Simulation summary

| compound | symmetry | functional | remark | energy relative to the composition-weighted average of LaZn3Si2 and LaZn3Pb2 in their P6/mmm forms [meV/atom] |
|---|---|---|---|---|
| LaZn3PbSi | P63/mmc, #194 | PET-OMat-S (machine-learned potential) | doubtful: the cell and its end members may not have kept one structure | 82.79 |
| La2Zn6Pb3Si | P-6m2, #187 | revTPSS | doubtful: it includes the strain energy of another functional's geometry | 24.04 |